Simulation summary

added gallium atom in amorphous SiOₓ at x = 1.75, average of the lowest-energy sites of the cells
functional: PBEsol on r2SCAN geometries
remark: not checked against measurements; the glass is a bond-switching model; a charge between them is left out, as it didn't stay on the guest; inside a band
transition level above valence band (+3/+1): -0.24 eV

(100) silicon with a 2×1 dimer reconstruction and every dimer atom singly Br-terminated, etch step (*Si)2SiBr2 + F2(g) → (*Si)SiBr2F + *SiF (F2 breaking the Si-Si back bond; once the site has reacted with 1 Br2), simulation cell of 1.18 nm²
functional: r2SCAN+rVV10
remark: includes the strain of a crowded layer; its k-points omit Γ, so the gap may be too wide; one ligand starts as a bridge to another atom
highest occupied level of the slab (before the step, relative to vacuum): -5.82 eV
lowest unoccupied level of the slab (before the step, relative to vacuum): -4.41 eV

reaction of [Ir(H2O)6]³⁺ with C3H4N2 in water to yield [Ir(C3H4N2)(H2O)5]³⁺ and H2O, ligand, in any protonation state: imidazole
functional: r2SCAN-D4/SMD//B3LYP-D4 with 12 explicit outer waters
remark: the same calculation in ωB97M-V/SMD missed its lab check; the method's mean absolute error on like measurements is 2.9 log units; a structure keeps a stray imaginary mode
log10 of the binding constant at 25 °C: 12.4

amorphous InGaO_x (In/Ga = 1/2), O atom (bonded to 1 In and 2 Ga; 2.87 Å from the defect) at an O vacancy with one H 3.6 Å away (charge -1; as H on metal; the missing O was bonded to 1 In and 2 Ga; the metals nearest to the vacant site are In at 1.5 Å, Ga at 1.7 Å, In at 2.5 Å, Ga at 3.0 Å and Ga at 3.3 Å)
functional: r2SCAN
remark: such values missed their lab check; a learned potential made the glass; metals trap two of the electrons, and in HSE06 such forms are almost never as stable as charge +1
quadrupole coupling C_Q of ¹⁷O: 5.16 MHz
field-gradient asymmetry η: 0.66

bare (111)-oriented Al, band of the antisymmetric deformation of CH3 bonded to Al (mixed with the antisymmetric deformation of CH3 bonded to Si; 2 modes per cell) at the reacting site after the step SiMe3* → SiMe2* + Me* (earlier: SiMe3(NMe2) dissociates at its bond to NMe2), in-plane cell area of 1.1 nm²
functional: PBEsol
remark: not checked against measurements; the product may have lower forms
infrared intensity (per cell, field normal to the surface): 0.1 km/mol

F diffusion along the coincidence interface of Ir(111) with Ta-terminated WC-type TaN(0001), near-coincidence 16:13 cell, rotated through 13.9°, TaN layer under 2.7% and 2.7% in-plane strain
functional: PBEsol
remark: the same calculation in r2SCAN missed its lab check; an idealized interface
migration barrier of the interstitial F (along [-101]): 3.54 eV
migration barrier of the interstitial F (along [1-21]): 3.54 eV

gas-phase dissociation Cu(acac)(thf) → Cu(thf) + acac, acac: acetylacetonato, thf: tetrahydrofuran
functional: ωB97M-V//ωB97X-D3(BJ)
remark: not checked against measurements
bond dissociation energy at 0 K: 3.99 eV

bare (001) surface of monoclinic HfO2, C atom (bonded to 2 H, C and Ga; one of 2 alike) of intact adsorbed GaEt3, coverage 0.95 × 10¹⁴ cm⁻²
functional: PBEsol ΔSCF on r2SCAN+rVV10 geometries
remark: not checked against measurements; the surface is metastable, as it has a lower form
core-level C 1s binding-energy shift (relative to C bonded to 2 H, C and Ga in gaseous GaEt3): -0.63 eV